{"compound": "hydrogen-terminated silicon (100)-(2×1) with one hydrogen atom at each end of every dimer", "system": "band of the rock of CH3 bonded to N (mixed with the rock of CH3 bonded to C; the higher in wavenumber of 2 such; one mode per cell) at the reacting site after the step Si-H* + Hf(NEtMe)4 → Si-NEtMe* + HfH(NEtMe)3, cell area 1.2 nm²", "method": "rev-vdW-DF2", "remark": "the product may have lower forms", "harmonic frequency [cm⁻¹]": 1203}
{"compound": "α-cristobalite SiO2(101) with a single-silanol density of 4.9 nm⁻²", "system": "band of the O-H stretch of hydrogen-bonded OH bonded to Si (the higher in wavenumber of 2 such; one mode per cell) at the reacting site after the step O-H* + Hf(OMe)4 → O-Hf(OMe)3* + MeOH, cell area 1.6 nm²", "method": "r2SCAN+rVV10", "remark": "such values missed their lab check in r2SCAN+rVV10; the product may have lower forms", "harmonic frequency [cm⁻¹]": 3368, "ν̃_harm with H replaced by ²H [cm⁻¹]": 2461}
{"compound": "β-phase Si3N4 (0001) surface with areal densities of 6.0 NH2/nm² and 6.0 NH/nm²", "system": "band of the antisymmetric N-C stretch of CH3 bonded to N (mixed with the rock of CH3 bonded to N; one mode per cell) at the reacting site after the step N-H* + HfCp(NMe2)3 → N-Hf(C5H5)(NMe2)2* + HNMe2, cell area 1.5 nm²", "method": "rev-vdW-DF2", "remark": "such values missed their lab check in r2SCAN+rVV10; the product may have lower forms", "harmonic frequency [cm⁻¹]": 1137}
{"compound": "hydroxylated α-Al2O3(0001), with 15.3 bridging OH per nm²", "system": "band of the Mo-F stretch of F bonded to Mo (2 modes per cell) at the reacting site before the step O-MoF5* + H2O → O-MoF4(OH)* + HF (earlier: MoF6 binds at O-H and loses F as HF), 1.4 nm² cell", "method": "rev-vdW-DF2", "remark": "such values missed their lab check in r2SCAN+rVV10", "harmonic freq. (intensity-weighted avg.) [cm⁻¹]": 665}